Lu2Si2O7 (C2/m)
functional: r²SCAN
αV KT (r2SCAN, 300 K): 0.98 MPa/K

Sc2CuHg (Fm-3m)
functional: r²SCAN
αV KT (r2SCAN, 300 K): 3.69 MPa/K

α-MgH2 (P42/mnm)
functional: r²SCAN
αV KT (r2SCAN, 300 K): 1.12 MPa/K

CaLaAu2Ge2 (P-3m1)
functional: r²SCAN
αV KT (r2SCAN, 300 K): 2.20 MPa/K